First-principles data

Task: estimate the HSE06+D3 result for C6H3Cl3 in C2/c.
Answer: atomic volume 15.2 Å^3/atom